Computed values

At the r²SCAN level, Ca$_3$Ga$_4$Rh$_4$ (I$\bar{4}$3m, cubic) shows a number of electrons in occupied 4d states per Rh atom of 8.5, a band center ε_4d − E$_F$ of occupied Rh states of -2.47 eV, a number of electrons in occupied 4s states per Ga atom of 1.3, a band center ε_4s − E$_F$ of occupied Ga states of -6.54 eV, a number of electrons in occupied 4p states per Ga atom of 2.4 and a band center ε_4p − E$_F$ of occupied Ga states of -2.49 eV.
According to r²SCAN, AuIn$_4$Zn (P4/mmm, tetragonal) has a number of electrons in occupied 5d states per Au atom of 9.5, a band center ε_5d − E$_F$ of occupied Au states of -5.36 eV, a number of electrons in occupied 3d states per Zn atom of 9.9, a band center ε_3d − E$_F$ of occupied Zn states of -7.86 eV, a number of electrons in occupied 5s states per In atom of 1.3 and a band center ε_5s − E$_F$ of occupied In states of -5.43 eV.
At the r²SCAN level, GeLu$_2$O$_5$ (P2$_1$/c, monoclinic) shows a number of electrons in occupied 4p states per Ge atom of 1.0, a barycentre of the filled part of the Ge 4p band referenced to the valence band edge E$_v$ of -3.90 eV, a number of electrons in occupied 2p states per O atom of 5.0 and a barycentre of the filled part of the O 2p band referenced to the valence band edge E$_v$ of -2.11 eV.
At the r²SCAN level, Au$_2$Cu$_5$Ga$_2$ (P$\bar{1}$, triclinic) shows a number of electrons in occupied 3d states per Cu atom of 9.8, a band center ε_3d − E$_F$ of occupied Cu states of -3.16 eV, a number of electrons in occupied 5d states per Au atom of 9.7, a band center ε_5d − E$_F$ of occupied Au states of -5.01 eV, a number of electrons in occupied 4s states per Ga atom of 1.4 and a band center ε_4s − E$_F$ of occupied Ga states of -7.04 eV.
At the r2SCAN+U level, O$_4$PaRbV (Imma, orthorhombic) shows a number of electrons in occupied 3d states per V atom of 3.4, a barycentre of the filled part of the V 3d band referenced to the valence band edge E$_v$ of -0.98 eV, a number of electrons in occupied 2p states per O atom of 4.8 and a barycentre of the filled part of the O 2p band referenced to the valence band edge E$_v$ of -4.01 eV.
According to r²SCAN, BaSr2F8 (Immm) has a number of electrons in occupied 5p states per Ba atom of 5.9, a band center ε_5p − E$_F$ of occupied Ba states of -8.69 eV, a number of electrons in occupied 2p states per F atom of 5.6 and a band center ε_2p − E$_F$ of occupied F states of -1.64 eV.
According to r²SCAN, Pd$_4$Sn$_3$Y (Pm, monoclinic) has a number of electrons in occupied 5p states per Sn atom of 2.6 and a band center ε_5p − E$_F$ of occupied Sn states of -3.41 eV.
At the r²SCAN level, Ca$_2$MgPt$_4$Si$_3$ (P$\bar{4}$m2, tetragonal) shows a number of electrons in occupied 5d states per Pt atom of 9.1, a band center ε_5d − E$_F$ of occupied Pt states of -4.09 eV, a number of electrons in occupied 3p states per Si atom of 3.2 and a band center ε_3p − E$_F$ of occupied Si states of -3.93 eV.
At the r²SCAN level, HoO$_2$TeY (P2$_1$/m, monoclinic) shows a number of electrons in occupied 5s states per Te atom of 1.7, a barycentre of the filled part of the Te 5s band referenced to the valence band edge E$_v$ of -10.48 eV, a number of electrons in occupied 5p states per Te atom of 4.8 and a barycentre of the filled part of the Te 5p band referenced to the valence band edge E$_v$ of -1.91 eV.
According to r2SCAN+rVV10, K3ZnCl5 (I4/mcm) has a number of electrons in occupied 3p states per K atom of 6.0, a barycentre of the filled part of the K 3p band referenced to the valence band edge E$_v$ of -11.68 eV, a number of electrons in occupied 3d states per Zn atom of 10, a barycentre of the filled part of the Zn 3d band referenced to the valence band edge E$_v$ of -5.39 eV, a number of electrons in occupied 3p states per Cl atom of 5.7 and a barycentre of the filled part of the Cl 3p band referenced to the valence band edge E$_v$ of -1.50 eV.
According to r2SCAN+rVV10, AlPoSi (R$\bar{3}$m, rhombohedral) has a number of electrons in occupied 3p states per Al atom of 1.8, a barycentre of the filled part of the Al 3p band referenced to the valence band edge E$_v$ of -4.51 eV, a number of electrons in occupied 3p states per Si atom of 2.8, a barycentre of the filled part of the Si 3p band referenced to the valence band edge E$_v$ of -3.40 eV, a number of electrons in occupied 6p states per Po atom of 4.2 and a barycentre of the filled part of the Po 6p band referenced to the valence band edge E$_v$ of -3.08 eV.
According to r2SCAN+rVV10, Ag$_5$MnTe$_6$ (C2/m, monoclinic) has a number of electrons in occupied 5p states per Te atom of 4.6 and a band center ε_5p − E$_F$ of occupied Te states of -2.92 eV.
At the r2SCAN+rVV10 level, InSe$_2$Sn (R$\bar{3}$m, rhombohedral) shows a number of electrons in occupied 4p states per Se atom of 4.5 and a band center ε_4p − E$_F$ of occupied Se states of -3.67 eV.
At the r²SCAN level, CoV4S8 (P63/mmc) shows a number of electrons in occupied 3d states per Co atom of 7.5, a band center ε_3d − E$_F$ of occupied Co states of -2.72 eV, a number of electrons in occupied 3d states per V atom of 3.9, a band center ε_3d − E$_F$ of occupied V states of -2.54 eV, a number of electrons in occupied 3p states per S atom of 4.5 and a band center ε_3p − E$_F$ of occupied S states of -3.85 eV.
According to r2SCAN+rVV10, Cs3CaGe2Cl9 (P-3m1) has a number of electrons in occupied 5p states per Cs atom of 6.0, a barycentre of the filled part of the Cs 5p band referenced to the valence band edge E$_v$ of -7.67 eV, a number of electrons in occupied 4s states per Ge atom of 1.9, a barycentre of the filled part of the Ge 4s band referenced to the valence band edge E$_v$ of -6.16 eV, a number of electrons in occupied 4p states per Ge atom of 1.5 and a number of electrons in occupied 3p states per Cl atom of 5.6.
According to r²SCAN, NiSr$_2$Zn$_3$ (Pmm2, orthorhombic) has a number of electrons in occupied 3d states per Ni atom of 9.2, a band center ε_3d − E$_F$ of occupied Ni states of -1.40 eV, a number of electrons in occupied 3d states per Zn atom of 10 and a band center ε_3d − E$_F$ of occupied Zn states of -7.43 eV.
According to r2SCAN+rVV10, yellow ITl has a number of electrons in occupied 6s states per Tl atom of 1.9, a barycentre of the filled part of the Tl 6s band referenced to the valence band edge E$_v$ of -4.11 eV, a number of electrons in occupied 6p states per Tl atom of 1.0, a number of electrons in occupied 5p states per I atom of 5.2 and a barycentre of the filled part of the I 5p band referenced to the valence band edge E$_v$ of -1.44 eV.
According to r²SCAN, Ge$_2$Mg$_4$PdRh (P$\bar{6}$m2, hexagonal) has a number of electrons in occupied 4d states per Rh atom of 8.7, a band center ε_4d − E$_F$ of occupied Rh states of -2.80 eV, a number of electrons in occupied 4d states per Pd atom of 9.5, a band center ε_4d − E$_F$ of occupied Pd states of -4.12 eV, a number of electrons in occupied 4s states per Ge atom of 1.6 and a band center ε_4s − E$_F$ of occupied Ge states of -9.17 eV.
According to r2SCAN+rVV10, Br$_6$I$_2$Po (C2/c, monoclinic) has a number of electrons in occupied 6p states per Po atom of 2.7, a number of electrons in occupied 5p states per I atom of 4.8, a barycentre of the filled part of the I 5p band referenced to the valence band edge E$_v$ of -1.61 eV, a number of electrons in occupied 4p states per Br atom of 5.2 and a barycentre of the filled part of the Br 4p band referenced to the valence band edge E$_v$ of -2.43 eV.
At the r²SCAN level, K$_4$(H$_2$P$_2$O$_7$)$_2$·H$_2$O (C2/c, monoclinic) shows a number of electrons in occupied 3p states per K atom of 6.0, a barycentre of the filled part of the K 3p band referenced to the valence band edge E$_v$ of -10.55 eV, a number of electrons in occupied 1s states per H atom of 0.4, a barycentre of the filled part of the H 1s band referenced to the valence band edge E$_v$ of -6.72 eV, a number of electrons in occupied 3p states per P atom of 1.1 and a barycentre of the filled part of the P 3p band referenced to the valence band edge E$_v$ of -4.92 eV.
According to r²SCAN, ClO$_4$PSr$_2$ (Pbcm, orthorhombic) has a number of electrons in occupied 3p states per P atom of 1.0, a barycentre of the filled part of the P 3p band referenced to the valence band edge E$_v$ of -4.62 eV, a number of electrons in occupied 2p states per O atom of 5.1, a barycentre of the filled part of the O 2p band referenced to the valence band edge E$_v$ of -2.27 eV, a number of electrons in occupied 3p states per Cl atom of 5.8 and a barycentre of the filled part of the Cl 3p band referenced to the valence band edge E$_v$ of -1.39 eV.
According to r2SCAN+rVV10, W3MoTe6Se2 (P-6m2) has a number of electrons in occupied 5p states per Te atom of 4.1, a barycentre of the filled part of the Te 5p band referenced to the valence band edge E$_v$ of -3.25 eV, a number of electrons in occupied 4p states per Se atom of 4.3 and a barycentre of the filled part of the Se 4p band referenced to the valence band edge E$_v$ of -4.01 eV.
At the r2SCAN+U level, Magnéli phase V5O9 (P-1) shows a number of electrons in occupied 3d states per V atom of 3.0, a band center ε_3d − E$_F$ of occupied V states of -3.83 eV, a number of electrons in occupied 2p states per O atom of 4.9 and a band center ε_2p − E$_F$ of occupied O states of -5.08 eV.
According to r²SCAN, CsF$_6$Rb$_2$Y (C2/m, monoclinic) has a number of electrons in occupied 5p states per Cs atom of 5.9, a barycentre of the filled part of the Cs 5p band referenced to the valence band edge E$_v$ of -4.44 eV, a number of electrons in occupied 4p states per Rb atom of 6.0, a barycentre of the filled part of the Rb 4p band referenced to the valence band edge E$_v$ of -7.11 eV, a number of electrons in occupied 4d states per Y atom of 1.0 and a barycentre of the filled part of the Y 4d band referenced to the valence band edge E$_v$ of -1.23 eV.